DFT results

With DFT (r2SCAN), we obtain for ScCuSeS [C2/m, #12] a magnetic moment per atom of 0.0 μ_B/atom.

Calculations on ZrMg₆CaB₄ [P3m1, #156] with DFT-PBEsol yield a magnetic moment per atom of 0.0 μ_B/atom.

Calculations on TaPaC₂ [R3̄m, #166] with linear response in PBEsol yield an electron-phonon coupling strength of 0.25.

Calculations on Ruddlesden-Popper Zn₂K₃F₇ with DFT (r2SCAN) (remark: without LO-TO splitting) yield a maximum zone-center phonon frequency (no LO-TO splitting) of 437 cm^-1.